DFT results

We ran WC on B2 W0.5Mo0.5 (Pm-3m) (remark: doubtful: it includes the strain energy of another functional's geometry) and found that its relative energy E_rel (reference: Cmm2 structure) is -10.01 meV atom⁻¹.